At the HSE level, ZnHgCd$_4$Te$_6$ [P3m1] shows a calculated minimum direct band gap of 1.069 eV.